Computed values

We ran LDA on an atomically thin sheet of ScSbSe₃ (ε_biax = +0.8% in plane) (remark: doubtful) and found that its electron affinity (EA) is 5.45 eV.
We ran PBEsol+D3(BJ)+U on a sheet of Ag2BrI (remark: doubtful) and found that its electron affinity (EA) is 4.30 eV.
When a sheet of Hf3TiS8 (-3% biaxial strain in its plane) is calculated with PBEsol, the electron affinity (EA) is 5.61 eV.
We ran SCAN on a sheet of Hg6TeS3Se2 (+2.4% biaxial strain in its plane) (remark: doubtful) and found that its electron affinity (EA) is 5.08 eV.
We ran HSE06@PBE on an atomically thin sheet of As₄S₃Te₃ (ε_biax = -1.5% in plane) (remark: doubtful) and found that its electron affinity (EA) is 4.79 eV.
We ran vdW-DF-cx on an atomically thin sheet of Ge₂SeTe (ε_biax = -1.5% in plane) (remark: doubtful) and found that its electron affinity (EA) is 3.51 eV.
When a sheet of PtO2 is calculated with PBEsol (remark: doubtful), the electron affinity (EA) is 5.17 eV.
When an atomically thin sheet of Bi₂Sb₂STe₅ is calculated with PBEsol, the electron affinity (EA) is 4.45 eV.
When an atomically thin sheet of WCrO₆ is calculated with LDA+U (remark: doubtful), the electron affinity (EA) is 8.14 eV.
When a sheet of GeBiSbS4 is calculated with optB88-vdW, the electron affinity (EA) is 5.02 eV.
When an atomically thin sheet of ZrSe₃ (ε_biax = +2.4% in plane) is calculated with LDA, the electron affinity (EA) is 5.15 eV.
We ran LDA on an atomically thin sheet of Bi₂O₂ClBr (ε_biax = +1% in plane) (remark: doubtful) and found that its electron affinity (EA) is 5.40 eV.
When a sheet of ScGeBiTe4 (+1.5% biaxial strain in its plane) is calculated with HSEsol (remark: doubtful), the electron affinity (EA) is 5.13 eV.
When an atomically thin sheet of Ge₃S₄Se₂ is calculated with r2SCAN, the electron affinity (EA) is 5.62 eV.
We ran r2SCAN on an atomically thin sheet of GeO and found that its electron affinity (EA) is 3.28 eV.
We ran HSE06 on an atomically thin sheet of W₃MoS₇Se (remark: doubtful) and found that its electron affinity (EA) is 3.80 eV.
When an atomically thin sheet of NbSe₂Cl₂ (uniaxially strained in-plane by +2%, normal to a shortest lattice vector, remaining dimensions unchanged) is calculated with HSE06, the electron affinity (EA) is 3.79 eV.
We ran PBE0@PBE on an atomically thin sheet of WMoO₆ (ε_biax = -1% in plane) (remark: doubtful) and found that its electron affinity (EA) is 6.84 eV.
We ran PBEsol on a sheet of W2S2SeTe (remark: doubtful) and found that its electron affinity (EA) is 3.99 eV.
When a sheet of In3GaTe4 (-1.5% uniaxial strain along a shortest lattice vector) is calculated with r2SCAN (remark: doubtful), the electron affinity (EA) is 3.90 eV.
We ran HISS+SOC on an atomically thin sheet of Hf₄ZrSe₁₀ (ε_biax = +3% in plane) and found that its electron affinity (EA) is 4.74 eV.
When a sheet of PbFI is calculated with rMS-RPBEl, the electron affinity (EA) is 3.84 eV.
When a sheet of PbI2 is calculated with LDA, the electron affinity (EA) is 3.92 eV.
We ran PBEsol on a sheet of SnS2 (-1.2% biaxial strain in its plane) and found that its electron affinity (EA) is 5.14 eV.
When an atomically thin sheet of BiSb₃SeTe₅ (uniaxial strain of +4% in the sheet plane, transverse to the shortest primitive vector) is calculated with rSCAN (remark: doubtful), the electron affinity (EA) is 4.53 eV.
We ran HSE06@PBE on an atomically thin sheet of SnS and found that its electron affinity (EA) is 2.87 eV.
When an atomically thin sheet of CdSn₅O₆ (ε_biax = -0.8% in plane) is calculated with r2SCAN (remark: doubtful), the electron affinity (EA) is 3.31 eV.
We ran r2SCAN on a sheet of GaB3N2P2 (-1% uniaxial strain in its plane, at right angles to a shortest lattice vector) and found that its electron affinity (EA) is 3.44 eV.
We ran HSE06 on an atomically thin sheet of Mo₂S₃Te (remark: doubtful) and found that its electron affinity (EA) is 4.46 eV.
We ran sX-LDA on an atomically thin sheet of Ge₂Bi₂Se₅ and found that its electron affinity (EA) is 5.15 eV.
When an atomically thin sheet of BiSbTe₃ (uniaxial strain of +1% parallel to the shortest primitive vector) is calculated with PBEsol+D3(BJ), the electron affinity (EA) is 4.43 eV.
When an atomically thin sheet of Ge₂SSe is calculated with PBEsol, the electron affinity (EA) is 3.39 eV.